Simulation summary

When SiF4 adsorbed on fluorinated α-Al2O3(0001), with 15.3 bridging F per nm² (coverage 0.73 per nm², intact) is calculated with ωB97M-V//r²SCAN+rVV10 (remark: not checked against measurements), the adsorption energy (negative if bound) is -0.24 eV.
When AlCl3 on Al/Ni-terminated NiAl(110) is calculated with rev-vdW-DF2 (remark: this method missed its lab check), the adsorption energy (negative if bound) is -1.69 eV and the formation energy (against Al(s), HCl(g) and H2(g)) is -4.69 eV.